{"compound": "(110) rutile hafnium dioxide surface", "space_group": "#136", "system": "13.8 Å thick layer", "method": "DFT (r2SCAN)", "surface energy per unit area [J/m²]": 1.2}